a-SiO2 (4.1 OH/nm²), band of the O-H stretch of hydrogen-bonded OH bonded to Si (the lower in wavenumber of 2 such; one mode per cell) at the reacting site after the step O-H* + SiH3(NiPr2) → O-SiH3* + HNiPr2, 1.5 nm² supercell; r2SCAN+rVV10 (remark: not checked against measurements; one small patch, and a learned potential made the glass; the product may have lower forms); infrared intensity per cell for polarization perpendicular to the surface: 0.0 km/mol